Calculated properties

Within LAK on r2SCAN geometries, an In atom (neighbours O at 2.07, 2.09, 2.12, 2.13 and 2.16 Å; nearest metal In at 3.16 Å; 5.01 Å from the defect) at an O vacancy holding one H (charge 0; as H on metal; the missing O was bonded to 2 Ga and 1 Zn; nearest metals Ga at 2.0 Å, Zn at 2.0 Å, Ga at 2.1 Å, Ga at 3.4 Å and Zn at 3.9 Å) in amorphous In-Ga-Zn oxide (In:Ga:Zn = 1:3:2) (remark: not checked against measurements; a learned potential made the glass; the isotropic part lacks core polarization; this form is never the stable one in HSE06) is found to have an isotropic ¹¹⁵In hyperfine coupling of 157 MHz, a principal ¹¹⁵In hyperfine value (smallest in size) of 153 MHz, a principal ¹¹⁵In hyperfine value (middle in size) of 153 MHz and a principal ¹¹⁵In hyperfine value (largest in size) of 166 MHz.
A Ga atom (bonded to 4 O; 3.65 Å from the defect) at an O vacancy with one H 3.1 Å away (charge -1; as H on metal; the missing O was bonded to 2 Ga and 1 Zn; the metals nearest to the vacant site are In at 1.8 Å, Zn at 2.1 Å, Ga at 2.7 Å, In at 3.0 Å and Ga at 3.1 Å) in amorphous In-Ga-Zn oxide (In:Ga:Zn = 1:1:2) was studied in DFT (r2SCAN) (remark: such values missed their lab check; a learned potential made the glass; it may ionize in a larger cell; metals trap two of the electrons, and in HSE06 such forms are almost never as stable as charge +1), where its quadrupole coupling C_Q of ⁷¹Ga equals -32.3 MHz and its field-gradient asymmetry η equals 0.63.
An ordered monolayer of the carboxylic acid C19H38O2 (R-COOH → RCOO* + ½ H2, R = octadecyl) on pristine Nb(110) (2-molecule cell, 3.72 molecules/nm²) was studied in rev-vdW-DF2 (remark: not checked against measurements), where its work function of the uncoated surface equals 4.68 eV.
Within rev-vdW-DF2, C2H5SH adsorbed on the clean IrO2(110) surface (coverage 0.83 per nm², reacted: split into C2H5S (on Ir) and H (on O), 1 S-H bond opened) (remark: the same calculation in r2SCAN+rVV10 missed its lab check; the thin slab distorts; other products may be lower) is found to have a reactive adsorption energy from the gas (negative if exothermic) of -3.38 eV.
An O atom (bonded to 3 In and 1 Ga; 3.18 Å from the defect) at interstitial H (charge -1; as H on metal; nearest metals Zn at 1.6 Å, In at 2.4 Å, Ga at 2.9 Å, In at 3.0 Å and In at 3.0 Å) in amorphous In-Ga-Zn oxide (In:Ga:Zn = 4:1:1) was studied in LAK on r2SCAN geometries (remark: such values missed their lab check; a learned potential made the glass; usually not the lowest form at this charge), where its quadrupole coupling C_Q of ¹⁷O equals 2.34 MHz.
Within r2SCAN + Landauer transport, tungsten on the Ni sublattice at the Σ3 (111)[1-10] symmetric tilt grain boundary in NiAl with the CsCl structure (1.76 at/nm² of solute) (remark: this method missed its lab check on pure metals' clean boundaries; may not be converged) is found to have a specific resistance added to the clean boundary's of 0.383 fΩ m², a specific resistance of 1.08 fΩ m², a mean electron reflection probability of 53.9 % and a Landauer conductance per area of 0.4978 ×10¹⁵ S/m².
Within r2SCAN+rVV10, the Ir(111)/Pca2_1-Hf0.5Zr0.5O2(111)/Ir(111) junction in short circuit (6 cation planes thick, ordered alloy, fcc Ir strained to fit the film, abrupt single-domain model, polarization counted from cubic fluorite, with 1/2 N added for each outermost cation at its top interface) (remark: not checked against measurements; such voltages were far off in lab checks, mostly with the wrong sign) is found to have a built-in voltage (top electron barrier minus bottom, at zero displacement field) of 0.36 V.
an extra Au atom in amorphous Al2O3 (charge +3, Fermi level at mid-gap, mean over cells' lowest sites) was studied in r2SCAN+rVV10 on r2SCAN geometries (remark: not checked against measurements; a learned potential made the glass), where its solution energy (against bulk Au) equals 6.51 eV and its solution energy (against a free Au atom) equals 2.69 eV.
An Al atom (bonded to 2 C and Cl, and to 3 W of the surface) of intact adsorbed AlMe2Cl on bare W(110) (coverage 0.88 per nm²) was studied in PBEsol ΔSCF on r2SCAN+rVV10 geometries (remark: not checked against measurements; at best metastable, as a reacted form is lower), where its core-level Al 2p3/2 binding-energy shift (relative to Al bonded to 2 C and Cl in gaseous AlMe2Cl, after adding the adsorbate-free surface's work function) equals -2.75 eV.
The reaction B(C2H5)3(g) + H* → B(C2H5)2* + C2H6(g) (exchange with a surface group; the molecule's C atom bonds to the surface group's H atom, and the rest of the molecule stays on the surface) at a surface Al atom on H-covered AlN(0001) (H on 75% of the outermost-layer atoms, 1.00 nm² cell) was studied in RPBE//r2SCAN+rVV10 (remark: not checked against measurements), where its activation barrier (from the adsorbed state) equals 1.43 eV, its transition-state energy (relative to the separated reactants) equals 1.85 eV, its reverse barrier (from the adsorbed products) equals 1.50 eV and its overall barrier (largest rise from any state to a later one, desorption included) equals 1.85 eV.
an unsupported (101) nanosheet comprising 10 cationic layers of orthorhombic Pca21-Hf0.5Zr0.5O2 (c-axis polarization, alternating hafnium and zirconium planes, uncovered surfaces) was studied in r2SCAN+rVV10 (remark: not checked against measurements; it may have no barrier to the lower form; only metastable), where its vacuum level at the polarization's positive face minus that at its negative face equals -2.77 eV.
Within r2SCAN with half a core hole, an O atom (neighbours Ga at 1.83 Å (which has 4 O), Ga at 1.92 Å (5 O), Ga at 1.98 Å (5 O)) in amorphous In-Ga-Zn oxide (In:Ga:Zn = 1:4:1) (defect-free, quenched sample 1, 1 eV broadening, energy scale calibrated to ZnO's measured peak) (remark: not checked against measurements; a learned potential made the glass) is found to have a peak cross-section of the O K-edge absorption (1st of 4 peaks) of 1.00 Mb, a peak cross-section of the O K-edge absorption (2nd of 4 peaks) of 1.07 Mb, a peak cross-section of the O K-edge absorption (3rd of 4 peaks) of 0.77 Mb and a peak cross-section of the O K-edge absorption (4th of 4 peaks) of 0.57 Mb.